{"formula": "Hf₂SSeTe₂", "sg": "Imm2", "xc": "PBEsol", "formation energy [eV per atom]": -0.93}